1. Au5Zn2Al [Pbam]: r2SCAN dNN(Au–Al) 2.61 angstrom, dNN(Au–Zn) 2.72 angstrom
2. MgPdCuGa [F-43m]: r2SCAN dNN(Mg–Cu) 2.66 angstrom, dNN(Mg–Pd) 2.66 angstrom, dNN(Pd–Ga) 2.66 angstrom
3. CaIn₂Te₄ [Cccm, no. 66]: r2SCAN+rVV10 dNN(In–Te) 2.79 angstrom, dNN(Ca–Te) 3.37 angstrom
4. AgCd₃(CO₃)₄ [C2, no. 5]: r2SCAN dNN(C–O) 1.27 angstrom, dNN(Cd–O) 2.23 angstrom, dNN(Ag–O) 2.35 angstrom
5. Ca2PdSb [P21/m]: r2SCAN+rVV10 dNN(Pd–Sb) 2.76 angstrom, dNN(Ca–Pd) 3.06 angstrom
6. Ag6NiCl12 [R-3]: r2SCAN+U+rVV10 dNN(Ni–Cl) 2.40 angstrom, dNN(Ag–Cl) 2.45 angstrom
7. Sr₅Mn₃O₁₂F [P6₃/m, no. 176]: r2SCAN+U dNN(Mn–O) 1.68 angstrom, dNN(Sr–F) 2.44 angstrom, dNN(Sr–O) 2.50 angstrom
8. Ni₅GeO₄(BO₃)₂ [Pmc2₁, no. 26]: r2SCAN+U dNN(B–O) 1.35 angstrom, dNN(Ni–O) 1.87 angstrom, dNN(Ge–O) 1.91 angstrom
9. Ca₃Ag₃Zn₂ [Cmcm, no. 63]: r2SCAN dNN(Ag–Zn) 2.61 angstrom, dNN(Ca–Zn) 3.15 angstrom, dNN(Ca–Ag) 3.16 angstrom
10. YPu₂F₈ [C2/m, no. 12]: r2SCAN dNN(Y–F) 2.15 angstrom, dNN(Pu–F) 2.34 angstrom
11. NaCu2PdCl6 [R-3]: r2SCAN dNN(Cu–Cl) 2.20 angstrom, dNN(Pd–Cl) 2.48 angstrom, dNN(Na–Cl) 2.79 angstrom
12. CeTh₃N₄ [Cmmm, no. 65]: r2SCAN dNN(Th–N) 2.55 angstrom, dNN(Ce–N) 2.60 angstrom
13. RbCaPuBr₆ [P3̄1c, no. 163]: r2SCAN+rVV10 dNN(Ca–Br) 2.88 angstrom, dNN(Pu–Br) 2.88 angstrom, dNN(Rb–Br) 3.37 angstrom
14. Cu₃Ti₃S₈ [R3̄m, no. 166]: r2SCAN dNN(Cu–S) 2.24 angstrom, dNN(Ti–S) 2.42 angstrom
15. Hf2MnCoIr2Al2 [P-4m2]: r2SCAN dNN(Co–Al) 2.68 angstrom, dNN(Hf–Co) 2.68 angstrom, dNN(Hf–Ir) 2.68 angstrom, dNN(Ir–Al) 2.68 angstrom, dNN(Hf–Mn) 2.74 angstrom
16. Li₃PuN₃ [I4/mmm, no. 139]: r2SCAN dNN(Pu–N) 2.01 angstrom, dNN(Li–N) 2.16 angstrom